| Compound | Case | Functional | Remark | Result |
|---|---|---|---|---|
| gaseous CuH(vtms)⁺ | doublet, rearranged, cation of: hydrido(vinyltrimethylsilane)copper | ωB97X-D3(BJ) | - | minimum interatomic separation between Cu and C 1.990 angstrom |
| m-ZrO2 (001) slab in vacuum (P21/c, 6 cation layers) | HF uptake: 2 per 27 Å² per face | HSE06 on r2SCAN+rVV10 geometries | not checked against measurements; sensitive to the arrangement of H; the k-mesh can miss a band edge | mean IE of the two faces 8.22 eV; EA (average of both surfaces) 2.84 eV; calculated bandgap (counting any surface states) 5.4 eV |